We ran PBEsol (partly with r2SCAN force constants) + T-matrix and Boltzmann transport on a chlorine-on-carbon substitution in 4H-SiC (4H structure, h site of the C sublattice, defect charge +3, 1 × 10^20 defects per cm³, scattering by free carriers omitted) (remark: the same calculation in r2SCAN missed its lab check on dopants that give free carriers; the defect's scattering is probably a little low; from a small supercell, whose images affect the defect strongly) and found that its mean phonon-defect scattering rate from the force-constant change alone (2 THz) is 0.16 ns⁻¹, its mean phonon-defect scattering rate from the force-constant change alone (3 THz) is 0.89 ns⁻¹, its mean phonon-defect scattering rate from the force-constant change alone (4 THz) is 3.2 ns⁻¹, its mean phonon-defect scattering rate from the force-constant change alone (6 THz) is 41 ns⁻¹, its mean phonon-defect scattering rate from the force-constant change alone (8 THz) is 140 ns⁻¹ and its mean phonon-defect scattering rate from the force-constant change alone (12 THz) is 85 ns⁻¹.